First-principles data

Zn2GaNO2 (Cmc2_1) / r2SCAN+D4 / average electron effective mass: 0.19 mₑ
RbNaZnS2 (C2/c) / HISS+SOC / average electron effective mass: 0.29 mₑ
Cd8TeSe4S3 (P3m1) / PBEsol / average electron effective mass: 0.07 mₑ
Hg2Zn2S3Se (Cm) / r²SCAN / average electron effective mass: 0.10 mₑ
aluminium thiophosphate (C2/m), 2D sheet, 1-layer / BLYP+D3 / average electron effective mass: 0.47 mₑ
ZrMoWO8 (Cc) / r²SCAN / average electron effective mass: 2.07 mₑ
FrCrSe2 (R3m) / HSE12s / average electron effective mass: 0.39 mₑ
LiGaSeS (I2_12_12_1) / r²SCAN / average electron effective mass: 0.33 mₑ
SrPb2Te3 (P-3m1) / r²SCAN / average electron effective mass: 0.20 mₑ
BeZnTe2 (Pmc2_1) / mBEEF / average electron effective mass: 0.33 mₑ
Mg5S4Se (I4/mmm) / r²SCAN (remark: doubtful) / average electron effective mass: 0.35 mₑ
NaLiZnO2 (C2/m) / PBEsol / average electron effective mass: 0.35 mₑ
Ga2Al3PAs4 (Imm2) / r2SCAN+SOC / average electron effective mass: 0.18 mₑ
Zr2N2O (I4/mmm) / vdW-DF2 (remark: doubtful) / average electron effective mass: 0.39 mₑ
SbPS4 (C2221) / r²SCAN / average electron effective mass: 0.60 mₑ
Lu2MoO6 (I-42m) / PBEsol / average electron effective mass: 2.48 mₑ